Calculated properties

PBEsol ΔSCF on r2SCAN geometries gives the (As_Ga–Be_Ga) defect complex in zinc-blende GaAs [#216] (charge -1, atom: Be with 4 As at 2.29 Å, part of the defect) (remark: such values missed their lab check, which had only other elements; one k-point can split like atoms by about 0.3 eV; less sure, as charge may have moved towards the hole) a Be 1s core-level shift with respect to Be_Ga in the -1 charge state of 0.03 eV.

PBEsol ΔSCF on r2SCAN geometries predicts that the (Be_Al–H_i) defect complex in 2H-AlN (charge 0, atom: Be with 3 N at 1.72 Å and 3 Al at 2.59 Å, part of the defect) (remark: such values missed their lab check, which had only other elements) has a Be 1s core-level shift with respect to Be_Al in the -1 charge state of 0.81 eV.